| Compound | Space group | Method | Result | measured |
|---|---|---|---|---|
| HgTl₂Se₄ | Cmc2₁ | r2SCAN with spin-orbit coupling | valence-band-edge spin splitting calculated with r²SCAN 33 meV; r2SCAN-calculated Rashba SOC parameter α of the VB edge 0.92 eV Å; fraction of the valence-band-edge spin texture along a single axis (r2SCAN) 84 %; overall single-axis fraction of the VBM spin texture (r2SCAN) 72 %; spin splitting at the bottom of the conduction band with the r2SCAN meta-GGA 12 meV | - |
| Tc₂HfSc | Fm3̄m | r2SCAN | theoretical density 10.27 g/cm3; E_hull (compound itself excluded from the hull) 115 meV/atom; atomisation energy per atom 6.01 eV/atom; total DOS at the Fermi energy 0.93 per eV per atom | - |
| calcite-type MgCO₃ | - | HSE06 | ΔHf -2.12 eV/atom | formation enthalpy = -1095.8 kJ/mol (298 K) |
| Be₂PtMn | Fm3̄m | r2SCAN | theoretical density 10.08 g/cm3; atomisation energy per atom 4.70 eV/atom; total DOS at the Fermi energy 0.27 per eV per atom | - |
| FeLu₂O₄ | I4₁/amd | r2SCAN+U | ΔHf -3.11 eV/atom | - |
| SnZn₃Cs₂As₄ | P4₂/mcm | r2SCAN+rVV10 | theoretical density 5.49 g/cm3; E_hull (compound itself excluded from the hull) 8 meV/atom; atomisation energy per atom 2.69 eV/atom | - |
| TiFeF₆ | P1̄ | r2SCAN+U | volume 13.5 Å³/atom | - |
| Cs2MoO4 | C2/m | PBE | net spin moment 0.00 μB/atom | - |
| Th₂KSe₆ | Immm | r2SCAN+rVV10 | ΔHf -1.69 eV/atom | - |
| Be₄WHfC₄ | P6₃/mmc | r2SCAN | ΔHf -0.36 eV/atom | - |
| GaCa₃As₃ | Cmce | HSE06 | calculated lowest direct bandgap 1.04 eV | - |
| Al₈Re₄Sc | I4/mmm | r2SCAN | net spin moment 0.00 μB/atom | - |
| PdMnK₂Cl₆ | P2₁/c | r2SCAN+U | theoretical density 3.07 g/cm3 | - |
| K2Mn3S4 | C222 | r2SCAN | ΔHf -1.29 eV/atom | - |
| TiFe₃Li₄O₈ | C2/m | r2SCAN+U | theoretical density 4.18 g/cm3; E_hull (compound itself excluded from the hull) 44 meV/atom | - |
| RuTh | Pnma | r2SCAN | volume 22.4 Å³/atom | - |